Computed values

* adsorbate-free GaP(110), etch step *PH2 + *PH → *P + PH3(g) (PH3 forming from PH2 and a neighbouring PH; once the site has reacted with 3 HCl), in-plane cell area of 1.25 nm²: r2SCAN+rVV10 P-H distance at the transition state (a bond that the reaction forms) 1.85 Å, phosphorus–hydrogen separation in the transition state for the bond that breaks 1.67 angstrom, transition-state P-Ga bond length, shorter of the two bonds broken 2.41 angstrom, P-Ga bond length at the saddle point, longer of two broken bonds 3.30 angstrom, lower-bound value of the transition structure's imaginary frequency 908 cm-1